First-principles data

crystal; symmetry; system; method; remark; net moment [μB per atom]; experimental value
K2V2O5F2; C2/c, No. 15; -; PBE+U; -; 0.00; -
CoPt; Pm-3m, No. 221; -; PBE; -; 1.17; CoPt (CuAu type, P4/mmm): saturation moment per atom 1 μB (0 K, ordered state)
Cs3CoBr5; I4/mcm, No. 140; under biaxial strain of +1% in the (001) plane; LDA; -; 0.33; -
LuVCd; I4mm, No. 107; -; LDA; not the ground state; 0.94; -
MnFePtNi; Cmmm; -; LDA; doubtful; 0.82; -
SnV2S6; -; atomically thin sheet, at the lattice parameters of SnPt2S6; WC; -; 0.12; -
CdMnSSe; Cm, No. 8; under biaxial strain of -1.5% in the (001) plane, other dimensions fixed; PBEsol; -; 1.25; -
Sr2CoVO6; P4/mmm, No. 123; under 4 GPa; PBE; -; 0.18; -
ScCrSi; Amm2, No. 38; -; PBE; -; 0.00; -
SmS; Fm-3m; -; revPBE; -; 2.97; -
CaCu5-type ThCo5; -; -; PBEsol; -; 1.01; saturation moment per atom 0.783 μB (0 K)
VSiC2; P-4m2, No. 115; -; rVV10; -; 0.16; -